trigonal Cu2 In1 O4 Sc1 [No. 164], +0.75% biaxial strain in the (11-20) plane by PET-OMat-S (machine-learned potential) -> volume 13.7 A^3/atom
trigonal ordered CuCl₀.₅Br₀.₅ [No. 156], -0.8% biaxial strain in the (0001) plane by PET-MAD-S 1.6 (machine-learned potential) -> volume 20.6 A^3/atom